Task: estimate the PET-MAD-S 1.6 (machine-learned potential) result for GaAlBN3 (Imm2).
Answer: shear modulus (Hill average) 156.9 GPa, Young's modulus (Hill average) 386.5 GPa, Poisson's ratio (Hill average) 0.232, Vickers hardness (empirical estimate) 23.69 GPa, longitudinal speed of sound in a polycrystal 9.920 km/s and transverse speed of sound in a polycrystal 5.862 km/s

Q: What does PET-OMAD-S (machine-learned potential) give for ZnAl2SnP4 (I-42m)?
A: The shear modulus (Hill average) is 39.30 GPa, the Young's modulus (Hill average) is 100.7 GPa, the elastic constant C11 is 110.8 GPa, the elastic constant C12 is 60.36 GPa, the elastic constant C13 is 59.14 GPa and the elastic constant C33 is 112.1 GPa.

Q: What does MACE-MPA-0 (machine-learned potential) give for PtCu6Zn (P4/mmm)?
A: The shear modulus (Hill average) is 46.73 GPa, the Young's modulus (Hill average) is 126.0 GPa, the elastic constant C11 is 232.1 GPa, the elastic constant C12 is 69.05 GPa, the elastic constant C13 is 121.6 GPa and the elastic constant C33 is 162.7 GPa.

Task: estimate the PET-OMat-S+D3(BJ) (machine-learned potential) result for InAl6P4Sb3 (Cm).
Answer: shear modulus (Hill average) 33.95 GPa, Young's modulus (Hill average) 87.01 GPa, highest zone-centre vibration of the computed cell 434.5 cm⁻¹, Poisson's ratio (Hill average) 0.282, Vickers hardness (empirical estimate) 5.126 GPa and longitudinal speed of sound in a polycrystal 5.454 km/s

Q: What does PET-OMAD-S (machine-learned potential) give for MgBe3S2Te2 (Amm2)?
A: The shear modulus (Hill average) is 32.25 GPa, the Young's modulus (Hill average) is 81.90 GPa, the Poisson's ratio (Hill average) is 0.270, the longitudinal speed of sound in a polycrystal is 5.159 km/s, the transverse speed of sound in a polycrystal is 2.897 km/s and the elastic Debye temperature is 353.5 K.

Task: estimate the PET-OMAD-S+D3(BJ) (machine-learned potential) result for Pb2MgI6 (P-31m).
Answer: shear modulus (Hill average) 7.65 GPa, Young's modulus (Hill average) 20.16 GPa, elastic constant C11 32.35 GPa, elastic constant C12 12.73 GPa, elastic constant C13 12.49 GPa and elastic constant C33 27.29 GPa

Task: estimate the PET-OMat-S (machine-learned potential) result for Ta2VN3 (Ima2).
Answer: shear modulus (Hill average) 159.2 GPa, Young's modulus (Hill average) 405.5 GPa, Poisson's ratio (Hill average) 0.273, longitudinal speed of sound in a polycrystal 6.624 km/s, transverse speed of sound in a polycrystal 3.700 km/s and elastic Debye temperature 554.4 K

Q: What does PET-OMat-S (machine-learned potential) give for CaSn3Se4 (Cmmm)?
A: The shear modulus (Hill average) is 24.70 GPa, the Young's modulus (Hill average) is 63.34 GPa, the Poisson's ratio (Hill average) is 0.282, the longitudinal speed of sound in a polycrystal is 3.914 km/s, the transverse speed of sound in a polycrystal is 2.156 km/s and the elastic Debye temperature is 236.1 K.

Q: What does SevenNet-l3i5 (machine-learned potential) give for PdAu3N (Pm-3m)?
A: The shear modulus (Hill average) is 25.02 GPa, the Young's modulus (Hill average) is 72.07 GPa, the elastic constant C11 is 247.7 GPa, the elastic constant C12 is 176.9 GPa, the elastic constant C44 is 19.78 GPa and the Poisson's ratio (Hill average) is 0.440.

Q: What does SevenNet-l3i5 (machine-learned potential) give for Be3MgS2Se2 (R3m)?
A: The shear modulus (Hill average) is 28.27 GPa, the Young's modulus (Hill average) is 75.49 GPa, the elastic constant C11 is 119.8 GPa, the elastic constant C12 is 51.07 GPa, the elastic constant C13 is 46.25 GPa and the elastic constant C33 is 165.8 GPa.

Task: estimate the SevenNet-l3i5 (machine-learned potential) result for MgK2ZnF6 (Fm-3m).
Answer: shear modulus (Hill average) 37.30 GPa, Young's modulus (Hill average) 95.00 GPa, elastic constant C11 122.1 GPa, elastic constant C12 43.79 GPa, elastic constant C44 36.13 GPa and Poisson's ratio (Hill average) 0.273

Task: estimate the PET-MAD-S 1.6 (machine-learned potential) result for CsKSb2STe2Se (P1).
Answer: shear modulus (Hill average) 4.74 GPa, Young's modulus (Hill average) 12.40 GPa, highest zone-centre vibration of the computed cell 334.6 cm⁻¹, energy of mixing from K2Sb2STe2Se and Cs2Sb2STe2Se in the P1 structure -4.146 meV/atom, Poisson's ratio (Hill average) 0.307 and longitudinal speed of sound in a polycrystal 2.051 km/s

Task: estimate the PET-MAD-S 1.6 (machine-learned potential) result for WMo8 (I4/mmm).
Answer: shear modulus (Hill average) 102.6 GPa, Young's modulus (Hill average) 259.0 GPa, elastic constant C11 320.7 GPa, elastic constant C12 111.9 GPa, elastic constant C13 111.2 GPa and elastic constant C33 320.5 GPa

Task: estimate the rVV10 result for BiSb3S4Se2 (Cm).
Answer: shear modulus (Hill average) 21.40 GPa, Young's modulus (Hill average) 53.38 GPa, highest zone-centre vibration of the computed cell 249.9 cm⁻¹ and Poisson's ratio (Hill average) 0.247

Task: estimate the PBEsol result for HgCd5S2Te4 (P3m1).
Answer: shear modulus (Hill average) 13.60 GPa, Young's modulus (Hill average) 37.08 GPa, elastic constant C11 63.40 GPa, elastic constant C12 37.77 GPa, elastic constant C13 31.99 GPa and elastic constant C33 75.79 GPa

Q: What does PBEsol give for CsZnSbBrCl5 (P1)?
A: The shear modulus (Hill average) is 4.79 GPa, the Young's modulus (Hill average) is 13.00 GPa, the highest zone-centre vibration of the computed cell is 247.3 cm⁻¹, the Poisson's ratio (Hill average) is 0.357, the longitudinal speed of sound in a polycrystal is 2.596 km/s and the transverse speed of sound in a polycrystal is 1.225 km/s.

Task: estimate the PBEsol result for LaAlSe2 (P21).
Answer: shear modulus (Hill average) 38.25 GPa, Young's modulus (Hill average) 92.76 GPa, Poisson's ratio (Hill average) 0.212, longitudinal speed of sound in a polycrystal 4.308 km/s and transverse speed of sound in a polycrystal 2.603 km/s

Task: estimate the PET-OMat-S (machine-learned potential) result for TiNiGe (P4/nmm).
Answer: shear modulus (Hill average) 68.02 GPa, Young's modulus (Hill average) 176.6 GPa, elastic constant C11 197.5 GPa, elastic constant C12 102.8 GPa, elastic constant C13 117.2 GPa and elastic constant C33 258.6 GPa

Task: estimate the MACE-MPA-0 (machine-learned potential) result for Ta2VIr3Rh3Zn3 (Imm2).
Answer: shear modulus (Hill average) 92.66 GPa, Young's modulus (Hill average) 246.9 GPa, highest zone-centre vibration of the computed cell 214.3 cm⁻¹, energy of mixing from TaIrRhZn and VIrRhZn in the I-4m2 structure 4.101 meV/atom, Poisson's ratio (Hill average) 0.332 and longitudinal speed of sound in a polycrystal 5.099 km/s

Q: What does PET-MAD-S 1.6 (machine-learned potential) give for Al3NPSb (P3m1)?
A: The shear modulus (Hill average) is 22.85 GPa, the Young's modulus (Hill average) is 62.44 GPa, the elastic constant C11 is 88.54 GPa, the elastic constant C12 is 65.94 GPa, the elastic constant C13 is 57.14 GPa and the elastic constant C33 is 189.8 GPa.

Q: What does PET-MAD-S 1.6 (machine-learned potential) give for Rb2Sb2STe3 (P1)?
A: The shear modulus (Hill average) is 4.70 GPa, the Young's modulus (Hill average) is 12.23 GPa, the Poisson's ratio (Hill average) is 0.300, the longitudinal speed of sound in a polycrystal is 1.980 km/s, the transverse speed of sound in a polycrystal is 1.058 km/s and the elastic Debye temperature is 102.0 K.

Q: What does SevenNet-0 (machine-learned potential) give for Mo5CuAl2 (P-4m2)?
A: The shear modulus (Hill average) is 71.15 GPa, the Young's modulus (Hill average) is 190.8 GPa, the elastic constant C11 is 347.7 GPa, the elastic constant C12 is 132.2 GPa, the elastic constant C13 is 114.6 GPa and the elastic constant C33 is 386.0 GPa.

Q: What does PET-OMat-S (machine-learned potential) give for Ga5AlPAs5 (P3m1)?
A: The shear modulus (Hill average) is 39.93 GPa, the Young's modulus (Hill average) is 98.83 GPa, the elastic constant C11 is 120.5 GPa, the elastic constant C12 is 41.61 GPa, the elastic constant C13 is 25.10 GPa and the elastic constant C33 is 139.9 GPa.

Q: What does MACE-MPA-0 (machine-learned potential) give for Ti4Mo4C3N (I4mm)?
A: The shear modulus (Hill average) is 117.0 GPa, the Young's modulus (Hill average) is 300.2 GPa, the elastic constant C11 is 423.9 GPa, the elastic constant C12 is 148.7 GPa, the elastic constant C13 is 153.6 GPa and the elastic constant C33 is 328.9 GPa.

Task: estimate the MACE-MPA-0 (machine-learned potential) result for Ru3Pd3Ge2Si (Amm2) (remark: doubtful: it relaxed to a cell whose proportions differ from the given one's by over 8%).
Answer: shear modulus (Hill average) 46.47 GPa, Young's modulus (Hill average) 127.7 GPa, Poisson's ratio (Hill average) 0.374, longitudinal speed of sound in a polycrystal 4.772 km/s, transverse speed of sound in a polycrystal 2.140 km/s and elastic Debye temperature 294.9 K

Task: estimate the PET-OMAD-S (machine-learned potential) result for ScCu4Ga (F-43m).
Answer: shear modulus (Hill average) 53.07 GPa, Young's modulus (Hill average) 138.2 GPa, elastic constant C11 164.7 GPa, elastic constant C12 92.22 GPa, elastic constant C44 68.55 GPa and Poisson's ratio (Hill average) 0.302

Task: estimate the SevenNet-0 (machine-learned potential) result for Mg2YRu2 (I4/mmm).
Answer: shear modulus (Hill average) 22.42 GPa, Young's modulus (Hill average) 62.29 GPa, elastic constant C11 97.17 GPa, elastic constant C12 77.75 GPa, elastic constant C13 105.7 GPa and elastic constant C33 180.3 GPa

Q: What does MACE-MPA-0 (machine-learned potential) give for Hf4Sn2Bi3Sb3 (Fmm2)?
A: The shear modulus (Hill average) is 36.17 GPa, the Young's modulus (Hill average) is 95.13 GPa, the highest zone-centre vibration of the computed cell is 173.6 cm⁻¹, the energy of mixing from Hf2SnSb3 and Hf2SnBi3 in the P-4m2 structure is 33.86 meV/atom, the Poisson's ratio (Hill average) is 0.315 and the longitudinal speed of sound in a polycrystal is 3.523 km/s.

Q: What does MACE-MPA-0 (machine-learned potential) give for InAl3N2As2 (Cm)?
A: The shear modulus (Hill average) is 31.57 GPa, the Young's modulus (Hill average) is 84.21 GPa, the Poisson's ratio (Hill average) is 0.334, the Vickers hardness (empirical estimate) is 4.767 GPa, the longitudinal speed of sound in a polycrystal is 5.322 km/s and the transverse speed of sound in a polycrystal is 2.658 km/s.

Q: What does PBEsol give for MgIn2SnAs4 (I-42m)?
A: The shear modulus (Hill average) is 23.81 GPa, the Young's modulus (Hill average) is 62.17 GPa, the elastic constant C11 is 73.98 GPa, the elastic constant C12 is 43.11 GPa, the elastic constant C13 is 43.08 GPa and the elastic constant C33 is 73.17 GPa.

Q: What does PET-OMat-S+D3(BJ) (machine-learned potential) give for ZrTe2S6 (C2/m)?
A: The shear modulus (Hill average) is 18.23 GPa, the Young's modulus (Hill average) is 46.11 GPa and the Poisson's ratio (Hill average) is 0.265.

Task: estimate the PET-MAD-S 1.6 (machine-learned potential) result for MgZn5S2Se2Te2 (P1).
Answer: shear modulus (Hill average) 26.24 GPa, Young's modulus (Hill average) 68.08 GPa, highest zone-centre vibration of the computed cell 350.1 cm⁻¹, energy of mixing from Zn3SSeTe and Mg3SSeTe in the Cm structure 18.29 meV/atom, Poisson's ratio (Hill average) 0.297 and longitudinal speed of sound in a polycrystal 4.363 km/s